formula & space group & functional & result \\
\hline
Ca5Ge3H & I4/mcm & r²SCAN & logarithmic volume derivative of the magnetic moment 0.37; B 45.3 GPa \\
Ca2Au7Zn12 & P-6 & r²SCAN & enthalpy of formation -0.37 eV/atom \\
Mn3SiO4F2 & Pnma & r2SCAN+U & B/G 2.75; longitudinal sound velocity 6.54 km s⁻¹; transverse sound velocity 3.23 km s⁻¹; mean sound velocity vm 3.63 km s⁻¹; Debye temperature θD 471 K; glass limit of κ_lat 1.4 W/mK \\
C23H13NO2 & P21/m & r2SCAN+rVV10 shifted to the HSE06 gap & zero-frequency electronic refractive index 1.97; ion-clamped dielectric constant 3.89; refractive index at 589 nm 2.14; long-wavelength refractive-index anisotropy 0.495; birefringence Δn at 589 nm 0.706; direct optical absorption onset E_onset at 1 μm⁻¹ 2.37 eV \\
ScZrSnC & P63mc & r²SCAN & plasma frequency 3.64 eV; root-mean-square Fermi velocity 6.17 ×10⁵ m/s; figure of merit ρ0λ 23.4 ×10⁻¹⁶ Ω m²; minimum plasma energy ħω_p 0.99 eV; largest principal plasma frequency 4.40 eV; ρ0λ along the best axis 16.0 ×10⁻¹⁶ Ω m² \\
TlMn2O4 & C2/c & r2SCAN+U & net magnetization 0.00 μB per atom \\
aluminum metaphosphate & Cc & r²SCAN & pressure derivative of the band gap 49.9 meV/GPa; computed band gap volume deformation potential -3.70 eV; B 74.2 GPa \\
Ag2Au4Sn3 & C2/m & r²SCAN & electron occupation of the 4d subshell per silver atom 9.8; silver 4d band centre (filled states only, Fermi level at zero) -4.67 eV; electron occupation of the 5d subshell per gold atom 9.7; gold 5d band centre (filled states only, Fermi level at zero) -4.71 eV; electron occupation of the 5s subshell per tin atom 1.7; tin 5s band centre (filled states only, Fermi level at zero) -7.18 eV \\